Calculated properties

crystal & space group & method & mass per unit volume [g/cm3] & energy relative to the most stable decomposition products [meV/atom] & atomization energy per atom [eV atom⁻¹] \\
\hline
GaTiTaO6 & P4_2nm, #102 & DFT-r2SCAN & 6.81 & 24 & 6.49 \\